First-principles data

hexagonal BN, nearest-neighbor C_N–C_N pair, at the measured lattice, charge -1, spin 1/2, about C2v symmetry, nucleus: B with 2 N at 1.45 to 1.46 Å and 1 C at 1.50 Å, 1.5 Å from the atom with the most spin, mean of 2 alike by hybrid DFT (HSE06) (remark: in a test radical the isotropic part was over 25% off the all-electron value) -> isotropic ¹¹B hyperfine coupling constant -8.39 MHz, b(¹¹B) (A∥ = a + 2b) 3.00 MHz
3C-SiC in F-43m, B on C's site next to a vacancy of C, 3C polytype, charge 0, spin 1/2, about Cs symmetry, nucleus: B with 4 Si at 1.92 to 1.97 Å, part of the defect, 4.62 Å from the atom with the most spin by PBEsol on HSE06 geometries (remark: not a gapped ground state in this method) -> isotropic ¹¹B hyperfine coupling constant 5.13 MHz, b(¹¹B) (A∥ = a + 2b) 0.43 MHz, CQ(¹¹B) 0.81 MHz, spin density integrated over the atom's Voronoi cell 0.004 electrons